formula; symmetry; system; functional; volume [Å³/atom]
SnBaTeO6; P-6c2, no. 188; -; vdW-DF2; 17.1
ScZrF6; Fm-3m; -; PBEsol; 17.3
GeSi5; Imm2, no. 44; under 4 GPa pressure; Tersoff (force field); 19.6
Ga2AgRh3; P2/m, no. 10; -; HSE06; 14.2
ordered Sr0.5Ca0.5HfO3; Imm2, no. 44; -; LDA; 12.7
ZnCdMg4S6; P2/m, no. 10; -; PBEsol+D3(BJ); 17.1
TaAg2PO6; P-1, no. 2; -; SevenNet-l3i5 (machine-learned potential); 14.5
SiGe; P-3m1; -0.75% biaxial strain in the (0001) plane; HSE06; 21.1